DFT results

*NH3 + *I → *NH2 + *HI on the mixed Al/Ir-terminated IrAl(110) surface; harmonic transition-state theory on RPBE//rev-vdW-DF2; log10(kf/s⁻¹) at 200 °C, per site at unit coverages: -5.9; log10(kf/s⁻¹) at 300 °C, per site at unit coverages: -2.9; log10(kf/s⁻¹) at 400 °C, per site at unit coverages: -0.7; lg(k_rev/s⁻¹) at 300 °C, site-normalised, unit coverages: 11.1
Mo_Ni at the Σ3 (112)[1-10] STGB in CsCl-type NiAl, Γ = 1/0.80 atoms/nm²; RPBE (remark: not checked against measurements); Rice-Wang change in work of separation per solute atom, solute left in its as-cleaved position (negative if embrittling): 0.65 eV
cubic InP (F-43m), Cl on the P site, charge state +2; HSE; Cl self-force constant (same in all directions): 1.8 eV/Å²
amorphous indium-zinc oxide (1:1 In:Zn), O atom (bonded to 3 In and 1 Zn; 2.78 Å from the defect) at an O vacancy (charge 0; the missing O was bonded to 4 In; nearest metals In at 1.9 Å, In at 2.1 Å, In at 2.2 Å, In at 2.4 Å and Zn at 3.5 Å); HSE06 on r²SCAN geometries (remark: such values missed their lab check; a learned potential made the glass; it may ionize in a larger cell); ¹⁷O NMR quadrupolar coupling parameter C_Q: 2.46 MHz
two-atom system of uncharged Kr and Rb in free space, lowest-lying state found, classical elastic scattering, repulsive part of the interaction, vs. relative kinetic energy; scalar-relativistic PBE0 (remark: not checked against measurements); σm at 100 eV: 5.29 Å²; σm at 300 eV: 3.02 Å²; σm at 1000 eV: 1.53 Å²; σm at 3000 eV: 0.801 Å²
ZrHfO4 (Pc), N on the O site, polar orthorhombic phase, Hf and Zr in alternate (001) planes, charge 0, spin 1/2, on the O site with 2 Hf and 1 Zr at a mean 2.11 Å, about C1 symmetry, nucleus: Hf with 1 N at 2.10 Å and 6 O at 2.11 to 2.24 Å, 2.1 Å from the atom with the most spin; HSE (remark: this charge is never the stable one); spin density integrated over the atom's Voronoi cell: -0.003 electrons; atomic s spin population ρs (PAW sphere): -0.001 electrons; net p-electron spin within the atom's projector augmented-wave sphere: -0.001 electrons; d-orbital spin population in the atom's PAW sphere: -0.005 electrons
bixbyite In2O3 (Ia-3), Y on the In site, charge 0, on the In site with 6 O at 2.13 to 2.23 Å, atom: O with 3 In at 2.16 to 2.24 Å and 1 Y at 2.20 Å, 2.2 Å from the defect; PBEsol ΔSCF on r²SCAN geometries (remark: such values missed their lab check); O 1s core-level shift (CLS) referenced to the ideal bulk crystal: -0.09 eV
hydroxylated α-Al2O3(0001), with 15.3 bridging OH per nm², band of the Al-O stretch of OH bonded to two Al (3 modes per cell) at the reacting site after the step O-H* + Hf(MeCp)2Me(OMe) → O-Hf(MeCp)2(OMe)* + CH4, 1.4 nm² cell; GGA-PBEsol (remark: such values missed their lab check in r2SCAN+rVV10; the product may have lower forms); intensity-weighted band centre (harmonic): 696 cm⁻¹
OH-terminated amorphous HfO2 (6.7 OH nm⁻²), full inhibitor layer of pivalic acid (bound by tBuCOOH + OH* → C5H9O2* + H2O), 1.19 nm² supercell, coverage of 3.3 molecules/nm²; r²SCAN+rVV10 (remark: one patch of a glass that a learned potential made); energy of the highest occupied electronic state of the slab with respect to the vacuum level: -5.19 eV; lowest unoccupied eigenvalue of the slab, aligned to the vacuum level: -0.93 eV
α-cristobalite SiO2(101) slab with single (Q3) silanols at a coverage of 4.9 nm⁻², surface O atom (bonded to Si, and to Hf of the adsorbate; 0.3 Å below the adsorbate-free surface's top heavy atom) beside the adsorbed product of the step Hf-O-H* + SiH(NMe2)3 → Hf-O-SiH(NMe2)2* + HNMe2 (earlier: HfCl4 binds at O-H and loses Cl as HCl, then H2O replaces the grafted group's Cl with OH, releasing HCl (three times)), adsorbate coverage of 0.61 per nm²; HSE06 ΔSCF on r²SCAN+rVV10 geometries (remark: its lab check passed, but had no case like this; the product may have lower forms); O 1s binding energy (referenced to the vacuum level of the adsorbate-free surface, calibrated to one measured line): 536.83 eV; ΔBE(O 1s) vs. the substrate peak: -1.12 eV
diamond cubic Si, N interstitial, charge -1, atom: N with 2 Si at 1.64 Å, part of the defect; PBEsol ΔSCF on r²SCAN geometries (remark: such values missed their lab check; one k-point can split like atoms by about 0.3 eV); N 1s binding energy minus that of nitrogen substituting for silicon in charge state -1: -2.22 eV
wurtzite GaN (P63mc), P on the N site, charge +1, spin 1/2, about C1 symmetry, nucleus: Ga with 3 N at 1.92 to 1.93 Å and 1 P at 2.23 Å, 2.23 Å from the atom with the most spin; DD-PBE0 on HSE06 geometries; ⁶⁹Ga quadrupole coupling constant: 10.7 MHz; spin density integrated over the atom's Voronoi cell: 0.002 electrons
amorphous Al2O3 on an amorphous SiO2 substrate, Si atom (bonded to 4 O at 1.58 to 1.78 Å; 2.9 Å from the defect's centre; 0.5 Å into the amorphous SiO2 from the interface) at an O vacancy (charge +2; 1.7 Å into the amorphous SiO2 from the interface) in a stack; PBEsol ΔSCF on HSE06 geometries (remark: atoms' shifts narrowly missed their lab check; one small model of the interface; atoms move off their sites; not converged with the cell's size; the frozen core made Si's shifts 12% too large in test molecules); Si 2p chemical shift from the average binding energy in the bulk-like region of the amorphous SiO2 in the absence of the defect: 1.28 eV; silicon 2p chemical shift excluding final-state screening, referred to the average photoemission line inside the amorphous SiO2 film without the defect: 1.46 eV; final-state term in ΔEB(Si 2p), taking the interior mean of the defect-free amorphous SiO2 as zero: -0.18 eV
hydroxylated monoclinic ZrO2(-111), with 4.5 bridging OH per nm², after adsorbing 3.0 HF per nm², 1.33 nm² cell; r²SCAN+rVV10 (remark: a rebuilt layer, which a real surface needn't reach); valence band edge of the slab, referenced to the vacuum level: -7.06 eV; slab EC relative to the vacuum level: -2.67 eV
vapor-phase ligand metathesis of MoF6 with Zn(C2H5)2 giving Mo(C2H5)F5 and Zn(C2H5)F; PW6B95-D3(BJ)//ωB97X-D3(BJ) (remark: not checked against measurements); enthalpy change of the reaction at 298 K: -21.5 kJ mol⁻¹
5-layer-thick MoS2 nanosheet stacked in the order AbA, BaB, AbA, BaB, AbA, site letters run upward through the stack, cations lowercase and anions uppercase; optB86b-vdW (remark: not checked against measurements); E_VBM − E_vac (top side): -5.523 eV; E_CBM − E_vac (top side): -4.552 eV
a-InGaZnO4 obtained at a quenching rate of 3 K ps⁻¹, O atom (bonded to 2 In and 2 Zn at 2.02 to 2.19 Å), melt-quench model no. 2, without defects; r²SCAN with semicore states (remark: such values missed their lab check; a learned potential made the glass); ¹⁷O NMR quadrupolar coupling parameter C_Q: -2.90 MHz
the gas-phase reaction Se(NH2)2 → Se(NH2) + NH2; PBE0-D3(BJ) (remark: not checked against measurements); bond dissociation enthalpy at 298 K: 228.3 kJ mol⁻¹; ΔS(298 K, 1 bar) for the reaction: 169 J/(mol K)
the gas-phase dissociation BClBr2 → BClBr + Br; CCSD(T)//ωB97X-D3(BJ) (remark: not checked against measurements); BDE(0 K): 4.21 eV
pseudomorphic Al0.25Ga0.75N on GaN(0001), N atom (bonded to 1 Al at 1.91 Å and 3 Ga at 1.95 Å; 5.1 Å from the defect's centre; 4.2 Å into the Al0.25Ga0.75N from the interface at the N face (000-1) of GaN) at an N vacancy (charge +1; 0.9 Å into the GaN from the interface at the N face (000-1) of GaN) in a stack; HSE (remark: one small model of the interface; the alloy is an ordered stand-in); ground-state IAO charge of N: -0.91 e
an isolated pair of neutral Be and Ge atoms, lowest electronic state found, relative to the separate atoms; scalar-relativistic CCSD(T) (remark: not checked against measurements); potential energy of interaction with the atoms 0.1 Å apart: 8994.6 eV; potential energy of interaction with the atoms 0.125 Å apart: 6249.5 eV; potential energy of interaction with the atoms 0.15 Å apart: 4529.0 eV; potential energy of interaction with the atoms 0.2 Å apart: 2573.1 eV; potential energy of interaction with the atoms 0.25 Å apart: 1587.2 eV; potential energy of interaction with the atoms 0.3 Å apart: 1050.6 eV
Ti(OMe)4 adsorbed on β-Si3N4(0001) with 6.0 NH2 and 6.0 NH per nm², coverage 0.67 per nm², intact; r²SCAN+rVV10; d_min(Ti_ads-N_surf): 2.27 Å; shortest hydrogen bond donated by surface N-H groups, H···O distance: 2.01 Å; largest Δr(Ti–O) upon adsorption: 0.064 Å
Ti2PbC (P63/mmc), r2SCAN structure; r²SCAN; ρλ along the a axis at constant λ: 9.60 ×10⁻¹⁶ Ω m²; ρλ along the c axis at constant λ: 35.2 ×10⁻¹⁶ Ω m²; resistivity scaling figure of merit ρλ (constant-λ approximation, from orientation-averaged σ): 12.7 ×10⁻¹⁶ Ω m²
CdS (P63mc), F on S's site at the I2 stacking fault on (0001), charge +1; PBEsol on r²SCAN geometries (remark: not checked against measurements); dopant segregation energy at the site closest to the fault plane, taken from the side of the polar fault with the lower dopant energy, negative values meaning segregation is favored: 0.048 eV; minimum segregation energy over sites near the planar fault, for the side of the polar fault on which the defect has the lower energy, negative if bound to the fault: 0.001 eV
gaseous Ir(Me-amd)(CO)2, name: dicarbonyl(N,N'-dimethylacetamidinato)iridium; r²SCAN-D4//ωB97X-D3(BJ) (remark: not checked against measurements); ionisation energy (vertical): 7.38 eV; adiabatic IE: 7.18 eV; AEA: 0.33 eV; anion vertical detachment energy: 1.03 eV
reaction CF3CF2CH3(g) → CH3CF2(g) + CF3(g), parent molecule: 1,1,1,2,2-pentafluoropropane; PBE0-D3(BJ)//ωB97X-D3(BJ) (remark: not checked against measurements); BDE(0 K): 3.84 eV
hydroxylated anatase TiO2(001), with 4.7 terminal OH per nm², Cl atom (in Cl3Ti; bonded to Ti, and to Ti of the surface) of the adsorbed product of the step O-H* + TiCl4 → O-TiCl3* + HCl, coverage 0.78 per nm²; r²SCAN ΔSCF on r²SCAN+rVV10 geometries (remark: not checked against measurements; the real surface's full reconstruction is left out; the product may have lower forms); Cl 2p3/2 binding energy shift relative to Cl bonded to Ti in gas-phase TiCl4: -1.84 eV; initial-state contribution to the Cl 2p3/2 core-level shift relative to Cl bonded to Ti in gas-phase TiCl4: -0.56 eV; final-state contribution to the Cl 2p3/2 core-level shift relative to Cl bonded to Ti in gas-phase TiCl4: -1.28 eV
CH3CHCH2 on Co/Si-terminated CoSi2(110); rev-vdW-DF2; d_min(C–Si), adsorbate C to surface Si: 1.92 Å; largest C-H bond length inside the adsorbate: 1.11 Å; C–C bond length in the adsorbate: 1.53 Å
an isolated pair of neutral Co and Ag atoms, lowest electronic state found, the interaction energy over the bare nuclei's repulsion; scalar-relativistic r²SCAN (remark: not checked against measurements; r2SCAN's free Co atom has a configuration that isn't the lowest in CCSD(T)); screening function at an interatomic distance of 1 Å: 0.00721; screening function at an interatomic distance of 1.1 Å: 0.00506; screening function at an interatomic distance of 1.2 Å: 0.00353; screening function at an interatomic distance of 1.3 Å: 0.00243; screening function at an interatomic distance of 1.4 Å: 0.00166; screening function at an interatomic distance of 1.5 Å: 0.00110
H atom transfer from adsorbed (CH3)3CNH2 to the Al-terminated Al3Ta(110) surface, leaving (CH3)3CNH*; harmonic transition-state theory on rev-vdW-DF2 (remark: this method missed its lab check on barriers); log10(kf/s⁻¹) at 200 °C: 2.7; log10(kf/s⁻¹) at 300 °C: 4.6; log10(kf/s⁻¹) at 400 °C: 5.9; lg(k_rev/s⁻¹) at 300 °C, site-normalised, unit coverages: 2.4; log10 of the reaction probability per gas-surface collision at 300 °C: -3.1
the reaction SiH3N(CH3)2* → SiH2N(CH3)2* + H* on Si-terminated tetragonal MoSi2(112) precovered with 12.1 O per nm², 1.24 nm² cell; harmonic transition-state theory on r²SCAN+rVV10//rev-vdW-DF2 (remark: the same calculation in rev-vdW-DF2 missed its lab check on clean surfaces' barriers; the surface itself rearranges; the layer has a lower arrangement that the search missed; may include a further rebuilding of the surface; may be too fast, as any rise to the separated fragments isn't counted); log10(kf/s⁻¹) at 200 °C: -2.1; log10(kf/s⁻¹) at 300 °C: 0.6; log10(kf/s⁻¹) at 400 °C: 2.5
hydroxylated wurtzite ZnO(0001), with 5.6 bridging OH per nm², C atom (in CH3; bonded to 3 H, and to Zn of the surface) of reacted GaMe3 (split into C2H6Ga (on O) and CH3 (on Zn)), coverage 0.92 per nm²; HSE06 ΔSCF on r²SCAN+rVV10 geometries (remark: its lab check passed, but had no case like this; the slab has an unscreened polarization field; the slab's own field lowers the top's lines by roughly 0.2 eV against the substrate's; other products may be lower); C 1s binding energy (referenced to the vacuum level of the adsorbate-free surface, calibrated to one measured line): 286.49 eV